First-principles data

Crystal & Space group & Case & Functional & Remark & Result \\
\hline
4H-CSi & P63mc & molybdenum in an interstitial position, 4H polytype, charge +2, spin 1, about Cs symmetry, nucleus: C with 4 Si at 1.85 to 1.89 Å, 4.02 Å from the atom with the most spin, mean of 2 alike & PBEsol on HSE06 geometries & the ground state is unsure & isotropic ¹³C hyperfine coupling constant 6.01 MHz; anisotropic ¹³C HFC A_aniso (A∥ = A_iso + 2A_aniso) 1.14 MHz; spin density integrated over the atom's Voronoi cell 0.020 electrons \\
cubic diamond (C) & - & molybdenum on a lattice site, charge -1, spin 1/2, about D2d symmetry, nucleus: C with 4 C at 1.52 to 1.55 Å, 3.93 Å from the atom with the most spin, mean of 4 alike & r²SCAN on HSE06 geometries & in a test radical the isotropic part was over 25% off the all-electron value & isotropic ¹³C hyperfine coupling constant 4.19 MHz; anisotropic ¹³C HFC A_aniso (A∥ = A_iso + 2A_aniso) 0.77 MHz \\